Relaxed structures from a DFT study of a Si vacancy near the interface of Al2O3 on Si(001)

They can include metastable forms and reference structures, such as a clean host or a free molecule. Learned potentials proposed many of the starting structures, and made any amorphous part.

A periodic cell (Al108H8O186Si207, charge -2), relaxed in HSE06:
509
Lattice="10.8885 10.8885 0 -10.8885 10.8885 0 0.0498 0.3116 31.9149" pbc="T T T"
O 1.398 4.25 0.091
O -6.887 7.127 0.134
O 3.999 7.111 0.131
O 1.423 15.152 0.084
Si 5.078 5.945 0.547
Si -4.912 10.449 0.532
Si 5.981 10.458 0.518
Si -2.533 2.611 0.566
Si 0.198 5.318 0.554
Si -5.817 5.964 0.575
Si -2.528 13.489 0.573
Si 0.217 16.21 0.559
Si -0.207 0.485 0.705
Si 2.52 3.208 0.743
Si 3.009 8.267 0.743
Si -3.191 8.798 0.722
Si 7.71 8.805 0.674
Si -0.221 11.359 0.723
Si -7.878 8.28 0.755
Si 2.542 14.136 0.778
Si 1.34 6.992 1.831
Si 1.358 17.878 1.848
Si -1.369 4.21 1.904
Si -4.15 7.03 1.924
Si 6.779 7.002 1.851
Si 9.471 9.741 1.905
Si -4.033 12.25 1.863
Si 6.844 12.266 1.856
Si -1.347 15.084 1.896
Si 1.401 1.576 2.01
Si 4.082 4.37 1.994
Si -6.615 9.711 2.035
Si 4.287 9.693 2.017
Si -1.459 9.757 1.974
Si 1.415 12.462 1.991
Si 4.067 15.322 2.072
Si -2.728 5.635 3.205
Si -0.006 8.348 3.213
Si -5.39 13.754 3.159
Si 5.496 13.782 3.186
Si -2.706 16.511 3.182
Si 0.015 19.243 3.196
Si -0.033 2.898 3.346
Si 2.679 5.69 3.322
Si -8.071 11.076 3.288
Si 2.828 11.064 3.262
Si -0.01 13.772 3.342
Si 5.524 8.29 3.392
Si 8.182 11.067 3.367
Si 2.69 16.669 3.43
Si -5.407 8.338 3.468
Si -2.78 11.061 3.456
Si -4.077 4.285 4.597
Si -1.39 7.009 4.607
Si -9.5 9.694 4.589
Si 1.403 9.694 4.575
Si -6.732 12.47 4.625
Si 4.145 12.455 4.617
Si -4.043 15.124 4.55
Si -1.342 17.871 4.571
Si -1.359 1.544 4.707
Si 1.352 4.289 4.655
Si 4.092 6.974 4.686
Si 6.873 9.663 4.717
Si -1.34 12.421 4.705
Si 1.368 15.167 4.663
Si -6.863 7.152 4.863
Si -4.169 9.738 4.872
Si 0.065 0.178 5.962
Si -2.723 2.938 6.001
Si 2.733 2.893 5.952
Si -0.014 5.646 5.986
Si 5.481 5.57 5.959
Si -5.435 5.658 6.002
Si 8.246 8.309 6.027
Si 2.738 8.352 5.997
Si 0.056 11.035 5.982
Si 5.483 11.07 6
Si -2.701 13.808 5.996
Si 2.764 13.794 5.985
Si 0.014 16.53 5.989
Si -2.722 8.335 6.058
Si -8.188 8.62 6.25
Si -5.646 11.102 6.232
Si 4.133 4.21 7.316
Si 6.849 6.932 7.331
Si 1.393 6.972 7.348
Si 4.113 9.699 7.349
Si -9.264 12.201 7.312
Si -4.05 12.436 7.341
Si 1.41 12.406 7.338
Si -1.331 15.157 7.346
Si 4.124 15.151 7.342
Si 1.383 17.89 7.343
Si -1.253 20.566 7.339
Si -1.3 4.228 7.361
Si -4.137 7.035 7.424
Si -1.299 9.687 7.355
Si 6.85 12.423 7.364
Si -7.465 10.426 7.994
Si 0.149 2.758 8.611
Si -2.693 5.617 8.701
Si 2.787 5.582 8.668
Si 0.051 8.334 8.713
Si 5.49 8.313 8.684
Si -5.596 8.518 8.684
Si -2.676 11.047 8.697
Si 2.755 11.043 8.714
Si 8.256 11.038 8.678
Si -5.398 13.768 8.71
Si 0.034 13.768 8.693
Si 5.478 13.79 8.7
Si -2.68 16.492 8.721
Si 2.78 16.523 8.694
Si 0.069 19.22 8.74
Si -6.72 12.149 9.774
Si -9.253 9.675 9.857
Si -1.238 1.478 10.046
Si 1.447 4.161 9.986
Si -1.298 6.957 10.047
Si -4.01 9.63 10.037
Si 6.887 9.669 10.024
Si 4.13 12.408 10.035
Si 1.417 15.135 10.024
Si -1.317 17.877 10.05
Si -4.008 4.221 10.059
Si 4.145 6.933 10.051
Si -6.707 6.958 10.069
Si 1.401 9.678 10.088
Si -1.316 12.397 10.077
Si -4.035 15.121 10.059
Si -8.067 13.57 11.213
Si 0.089 5.564 11.325
Si -10.713 10.954 11.326
Si -5.33 11.061 11.329
Si 5.54 11.064 11.348
Si -2.655 2.832 11.396
Si -5.327 5.598 11.428
Si -8.122 8.282 11.386
Si -2.645 8.304 11.43
Si 2.776 8.288 11.405
Si 8.224 8.318 11.433
Si -2.703 13.75 11.433
Si 2.755 13.745 11.385
Si -5.346 16.49 11.432
Si 0.056 16.507 11.366
Si 0.037 11.031 11.469
Si -6.675 9.669 12.626
Si -6.717 14.97 12.591
Si -1.313 4.269 12.675
Si 1.405 6.899 12.748
Si 4.204 9.679 12.653
Si -9.435 12.362 12.724
Si 4.19 15.061 12.684
Si -1.333 15.177 12.693
Si -3.958 6.948 12.838
Si -1.343 9.667 12.841
Si -4.041 12.36 12.817
Si 1.418 12.406 12.803
Si 6.872 12.365 12.801
Si -3.975 17.847 12.841
Si 1.408 17.821 12.767
Si -1.283 20.568 12.769
Si 2.851 5.451 13.935
Si -0.002 2.9 13.996
Si -7.996 10.97 14.021
Si 2.88 10.984 14.043
Si 2.846 16.402 13.995
Si 0.02 8.252 14.141
Si -5.343 8.411 14.078
Si 5.539 8.409 14.09
Si -5.419 13.742 14.139
Si 5.487 13.74 14.144
Si -0.035 13.828 14.05
Si 0.011 19.155 14.141
Si -2.576 5.552 14.198
Si 8.208 11.02 14.217
Si -2.594 16.455 14.213
Si -2.716 11.028 14.259
Si 4.17 6.915 15.208
Si -6.708 6.957 15.25
Si 1.463 4.162 15.32
Si 1.475 9.643 15.34
Si -9.415 9.654 15.331
Si 1.464 15.072 15.346
Si -1.356 1.64 15.482
Si -6.768 12.35 15.526
Si 4.128 12.358 15.534
Si -1.367 12.529 15.512
Si -4.037 15.075 15.508
Si 6.871 15.075 15.507
Si -1.267 6.925 15.661
Si -4.099 9.673 15.692
Si 6.808 9.681 15.672
Si -1.27 17.828 15.665
Si -10.39 11.476 16.373
Si 0.502 11.474 16.377
Si -8.709 13.159 16.538
Si 2.18 13.167 16.542
Si -5.159 5.891 16.624
Si 5.717 5.893 16.622
Si 2.701 8.086 16.577
Si 2.696 19.009 16.6
Si 0.538 5.777 16.725
Si 0.538 16.686 16.742
Si -2.893 8.094 17.008
Si -2.916 13.607 17.025
Si 7.988 13.608 17.017
Si -2.897 18.988 17.005
O 1.593 6.983 17.131
Si -5.275 11.313 17.066
Si 5.628 11.317 17.056
O 1.591 17.894 17.148
O -4.016 6.904 17.282
O -4.032 17.807 17.265
O -3.905 12.264 17.497
O 6.996 12.266 17.49
H 4.959 16.213 17.749
H 4.941 5.35 17.753
O -7.296 8.706 17.797
O 3.609 8.662 17.771
H -10.699 11.196 17.808
H 0.204 11.196 17.815
O 2.185 2.352 18.207
O 0.452 5.027 18.187
O 2.185 13.242 18.21
O 0.448 15.93 18.2
O -2.354 8.745 18.384
O 8.522 8.747 18.385
O -2.585 3.33 18.459
O -2.601 14.225 18.462
O -5.676 11.266 18.71
O 5.221 11.265 18.7
Al 1.075 3.616 19.225
Al 1.077 14.508 19.23
O -9.395 10.027 19.299
O 1.51 10.024 19.295
Al -9.272 11.736 19.257
Al 1.617 11.737 19.259
Al 3.726 8.26 19.438
Al -3.854 11.776 19.384
Al 7.039 11.776 19.38
Al -7.161 8.263 19.451
O 2.506 4.659 19.602
O -5.464 7.599 19.63
O 5.425 7.598 19.63
O -2.096 11.491 19.599
O 8.794 11.487 19.597
O 2.51 15.551 19.598
O 0.356 2.045 19.678
Al 1.161 6.037 19.73
O 0.355 12.935 19.678
Al 1.163 16.928 19.736
O -5.471 15.578 19.834
O 5.419 15.581 19.831
O -2.964 5.6 19.86
Al -2.234 9.628 19.916
Al 8.65 9.627 19.919
O -2.968 16.491 19.859
O 2.246 7.466 19.994
O 2.246 18.357 20.003
Al -3.24 3.762 20.124
Al -4.624 6.143 20.051
O -0.194 7.195 20.089
Al -3.249 14.653 20.127
Al -4.628 17.031 20.053
O -0.196 18.083 20.093
O -3.969 10.162 20.297
O 6.916 10.166 20.302
O -4.299 13.176 20.308
O 6.592 13.177 20.302
Al 0.861 8.771 20.352
Al -6.435 11.108 20.387
Al 4.456 11.109 20.378
Al 0.857 19.659 20.356
O -7.982 11.946 20.481
O 2.909 11.948 20.48
Al -1.045 1.591 20.617
Al 3.908 4.418 20.582
O 0.281 4.667 20.559
Al -1.047 12.484 20.619
Al 3.91 15.309 20.58
O 0.292 15.554 20.569
Al -1.763 6.623 20.696
O -6.597 9.414 20.675
O 4.287 9.415 20.661
Al -1.769 17.515 20.694
O -0.718 9.613 20.805
O -0.723 20.497 20.812
Al -4.864 8.731 20.952
Al 6.019 8.732 20.951
O -2.811 8.096 21.078
O -1.815 14.013 21.149
O -2.813 18.987 21.08
O -1.813 3.12 21.151
O -6.748 13.912 21.636
O 4.144 13.916 21.633
O -4.762 6.58 21.804
O 6.124 6.582 21.804
O -5.65 11.614 21.907
O 5.231 11.617 21.903
O -0.271 0.917 22.035
O 3.419 5.485 22.015
O -0.271 11.808 22.037
Al -8.072 12.779 22.044
Al 2.83 12.775 22.048
O 3.418 16.374 22.013
Al -0.444 4.426 22.129
O 1.376 9.193 22.115
Al -5.026 13.379 22.056
Al 5.864 13.38 22.053
O -3.949 14.93 22.056
O 6.941 14.928 22.055
Al -0.449 15.325 22.131
O 1.376 20.079 22.119
O -1.793 5.683 22.226
O -1.797 16.577 22.224
O 1.538 3.103 22.377
O 1.544 13.983 22.379
Al -0.244 10.025 22.514
Al -0.243 20.912 22.516
O -4.672 9.131 22.723
O 6.204 9.133 22.723
Al 4.665 6.457 22.759
Al 4.667 17.341 22.759
Al -2.681 8.432 22.88
Al 8.209 8.432 22.881
Al -4.218 10.925 22.901
Al 6.66 10.924 22.901
O -3.516 12.55 22.906
O 7.369 12.548 22.903
Al -2.555 3.11 22.958
Al 2.181 4.631 22.976
Al -2.555 14.002 22.958
Al 2.181 15.517 22.974
Al -3.659 5.563 23.095
O 0.726 5.59 23.051
Al -3.661 16.454 23.096
O 0.727 16.481 23.054
O -0.893 8.292 23.179
O -0.891 19.183 23.187
O -6.899 7.954 23.257
O 3.983 7.958 23.257
O -2.54 10.204 23.252
O 8.338 10.202 23.253
O -8.712 11.763 23.319
O 2.186 11.76 23.323
O -0.81 3.156 23.425
Al -8.457 8.753 23.41
Al 2.424 8.755 23.411
O -0.808 14.052 23.422
Al 0.436 1.795 23.498
Al 0.444 12.696 23.489
Al 0.018 6.977 23.94
Al 0.023 17.868 23.946
O -3.231 7.142 23.957
O -5.585 13.613 23.974
O 5.299 13.61 23.976
O -5.398 16.449 23.998
O 5.492 16.444 23.999
O -3.233 18.032 23.956
O -0.139 10.809 24.24
O -0.149 21.705 24.239
O -2.916 4.343 24.302
Al -5.905 9.17 24.271
Al 4.978 9.169 24.273
O -2.915 15.234 24.302
O 2.993 4.132 24.439
O 2.995 15.013 24.433
O -5.158 10.82 24.487
O 5.715 10.823 24.486
O 1.465 7.826 24.573
O 1.472 18.718 24.578
O -7.685 9.746 24.716
O 3.191 9.737 24.734
Al -6.133 15.082 24.709
Al 4.753 15.08 24.713
Al -1.753 10.471 24.836
Al 9.127 10.473 24.833
Al -8.734 11.324 25.079
Al 2.139 11.331 25.085
Al -5.797 12.306 25.093
Al 5.074 12.306 25.097
O 1.058 2.047 25.282
O 1.052 12.945 25.276
O -0.622 6.144 25.355
O -0.62 17.033 25.358
Al -2.01 5.06 25.59
Al -3.49 7.676 25.645
Al 7.402 7.675 25.645
O -5.179 8.287 25.644
O 5.714 8.289 25.643
Al -2.006 15.947 25.593
O -2.332 9.036 25.697
O 8.556 9.037 25.696
O -7.431 12.45 25.681
O 3.444 12.455 25.698
Al 2.338 3.139 25.851
Al 2.326 14.043 25.856
Al 2.009 8.443 26.191
O -2.35 11.475 26.189
O 8.528 11.477 26.183
Al 2.007 19.322 26.201
O -3.161 6.095 26.44
O -9.439 10.221 26.443
O 1.44 10.228 26.449
O -3.154 16.985 26.441
O -6.383 15.224 26.485
O 4.493 15.221 26.491
O 1.858 4.888 26.594
O -5.007 12.892 26.576
O 5.869 12.894 26.578
O 1.859 15.795 26.56
O -1.015 4.219 26.809
O 3.476 7.433 26.755
O -1.012 15.107 26.816
O 3.476 18.32 26.768
Al 0.284 5.747 26.919
Al 0.29 16.627 26.921
Al 3.414 5.7 27.064
Al 3.4 16.585 27.076
O 0.806 7.522 27.174
Al -3.526 12.254 27.199
Al 7.351 12.254 27.193
O 0.805 18.405 27.182
Al -5.692 8.111 27.425
Al 5.198 8.112 27.419
Al -2.661 9.755 27.354
Al 8.227 9.758 27.353
O -3.638 8.285 27.664
O 7.256 8.285 27.668
O -8.123 13.764 27.721
Al -6.146 13.753 27.694
O 2.737 13.777 27.744
Al 4.731 13.756 27.699
Al -10.466 10.862 27.759
Al 0.416 10.86 27.768
O -0.952 9.726 27.942
O -0.949 20.618 27.933
Al -1.214 2.982 28
Al -1.205 13.874 28.015
Al -3.269 6.588 28.166
O -3.826 10.883 28.235
O 7.057 10.884 28.231
O -2.916 13.538 28.187
O 7.962 13.54 28.175
Al -3.261 17.476 28.167
O -0.271 1.524 28.334
O -5.228 6.543 28.275
O 5.663 6.541 28.257
O -0.266 12.413 28.35
O -6.183 9.43 28.384
O 4.703 9.428 28.379
O -1.449 6.892 28.522
Al -0.245 8.137 28.47
O -1.441 17.778 28.531
Al -0.246 19.032 28.472
O 0.512 5.239 28.679
O 0.524 16.112 28.683
Al 1.91 4.205 28.81
O 3.331 5.275 28.835
O -6.447 12.247 28.797
O 4.431 12.246 28.79
O -9.085 10.961 28.95
Al 1.915 15.082 28.882
O 3.328 16.162 28.853
O 1.795 10.953 28.96
Al -8.176 12.445 28.965
Al 2.704 12.436 28.969
O -5.271 14.675 28.963
O 5.61 14.676 28.972
Al 5.457 10.752 29.142
Al -5.426 10.751 29.151
O -2.924 5.232 29.29
O -2.914 16.118 29.292
Al 5.009 5.408 29.425
Al 5.01 16.3 29.449
Al -3.589 14.533 29.546
Al 7.298 14.532 29.538
Al -1.071 5.42 29.625
Al -1.062 16.309 29.633
O -0.988 3.525 29.677
O -0.974 14.411 29.694
O 1.644 2.726 29.861
O 0.558 8.615 29.863
O 1.655 13.59 29.911
O 0.556 19.524 29.86
Al -0.031 2.103 30.194
Al -0.034 12.975 30.214
Al -9.501 9.975 30.402
Al 1.38 9.96 30.407
O -5.187 10.916 30.865
O 5.694 10.925 30.855
O -5.382 16.484 31.041
O 0.371 11.329 31.068
O -10.496 11.362 31.05
O 5.493 16.481 31.074
O -0.604 6.025 31.171
H 8.177 8.746 31.201
O -3.346 14.067 31.168
O 7.538 14.068 31.159
O -0.584 16.921 31.175
H -2.703 8.706 31.266
O -8.302 9.631 31.533
O 2.597 9.625 31.522
H -7.533 13.774 31.562
H 3.428 13.851 31.614
O -1.104 2.031 31.898
O -1.099 12.91 31.902
